Simulation summary

We ran mTASK on monoclinic ZrPtSe$_{3}$Te in Pm and found that its theoretical energy band gap is 0.2 eV.

When tetragonal Rh$_{8}$Ge in I4/mmm (-3% biaxial strain in the (110) plane) is calculated with r2SCAN+rVV10, the electronic density of states near the Fermi level (within about 0.2 eV) is 1.324 states/eV per atom.